Crystal & Symmetry & Case & Theory & Remark & Result & experimental value \\
\hline
Cd$_4$SeTe$_3$ & P3m1 & neutral selenium vacancy, 32 atoms per supercell & PBE0@PBE & - & calculated largest spacing between adjacent energy levels near the Fermi level 1.830 eV; calculated gap between the highest occupied and lowest unoccupied levels 1.830 eV & - \\
(11$\bar{2}$0) HfMg surface & P$\bar{6}$m2 & 4.6 Å thick film & PBE & - & average distance from each atom to its closest neighbor 2.961 Å; film thickness measured between the outermost atomic centers 3.234 Å; shortest nearest-neighbor distance 2.781 Å & - \\
Si$_3$CGe$_2$ & Cm & substitutional arsenic impurity at the germanium site (site 4 of 4), with 8.33% arsenic & r²SCAN & - & density of states within about 0.4 eV of the Fermi energy 0.101 states/eV per atom & - \\
(0001) MgAl$_2$ surface & P$\bar{3}$m1 & 7.2 Å thick film & LDA & - & density of states within about 0.2 eV of the Fermi energy 0.605 states/eV per atom & - \\
HfPtSe$_2$Te$_2$ & Pm & 2D slab, 2L & LDA & doubtful & work function φ 5.30 eV & - \\
wurtzite CdSe & P63mc & (10-10) surface, 7.6 Å film & LDA & - & ionization energy 6.00 eV & CdSe (wurtzite, P63mc): ionisation energy 6.5 eV \\
(11$\bar{2}$0) bismuth antimonide surface & R3m & 8.8 Å thick film & LDA & - & EA 4.43 eV & - \\
HfZrCN & P3m1 & - & PBE & - & C33 529.2 GPa; C44 106.3 GPa & - \\
(100) yttrium niobate surface & P2$_1$ & 15.6 Å thick film & PBE0@PBE & - & ionization energy 8.37 eV & - \\
NiPtCo$_2$Al$_8$ & P422 & - & PBE & - & volume per atom 14.7 Å^3/atom & - \\
Al$_2$SeS & R3m & - & HSE06@PBE & - & calculated smallest direct gap 3.239 eV & - \\
germanium nitride & P31c & - & PBE & - & conduction-band effective mass 0.27 m₀ & - \\
TiSnSi$_2$O$_8$ & P3m1 & - & PBE & doubtful: it includes the strain energy of another functional's geometry & formation energy referenced to the P3m1 phases of TiSi$_3$O$_8$ and TiSn$_3$O$_8$ -4.494 meV/atom & - \\
(110) yttrium platinum bismuthide surface & F$\bar{4}$3m & 11.9 Å thick film & HSE06 & doubtful: the step to a band edge, which was taken from another method's bands, may not hold here & EA 3.66 eV & - \\
Ge$_4$H & - & 2D slab & HSE06 & - & calculated smallest direct gap 0.767 eV & - \\
ZnO & F-43m & (110) surface, 6.4 Å film & r²SCAN & - & EA 4.38 eV & ZnO (P63mc): electron affinity 4.2 eV (approximate value) \\